First-principles data

ωB97M-V//ωB97X-D3(BJ) gives the gas-phase dissociative ionization e⁻ + Mo(EtCp)(CO)2 → Mo(CO)2⁺ + EtCp + 2 e⁻ (remark: not checked against measurements) a thermochemical threshold energy at 0 K of 11.11 eV. ωB97M-V//ωB97X-D3(BJ) predicts that the gas-phase electron-impact dissociative ionization NbF5 + e⁻ → F⁺ + NbF4 + 2e⁻ (remark: not checked against measurements) has a thermochemical threshold energy at 0 K of 22.66 eV. r²SCAN-D4//ωB97X-D3(BJ) gives the gas-phase dissociative ionization e⁻ + TaCl5(PMe3) → TaCl4(PMe3)⁺ + Cl + 2 e⁻ (remark: not checked against measurements) a thermochemical threshold energy at 0 K of 10.12 eV. r²SCAN-D4//ωB97X-D3(BJ) gives the gas-phase electron-impact dissociative ionization GeOI + e⁻ → I⁺ + GeO + 2e⁻ (remark: not checked against measurements) a thermochemical threshold energy at 0 K of 11.03 eV.